Computed values

When a (101) slab of Ga2GeS (I-42d) (terminated by half a layer of Ga over S, Ga and Ge, from the bulk band edges) is calculated with HSE06, the EA is 3.61 eV.